DFT results

When ordered Ge0.25Si0.75 [R3m] (+1.5% biaxial strain parallel to (0001)) is calculated with Tersoff (force field), the mean atomic volume is 21.1 Å3/atom.